Computed values

Q: What does GGA-PBEsol give for KAu2P in I-42d?
A: The directional harmonic mean hole mass ⟨1/mh*⟩⁻¹ is 0.183 m_e, the c11 is 39.95 GPa, the c12 is 14.16 GPa, the c13 is 40.55 GPa and the c33 is 118.6 GPa.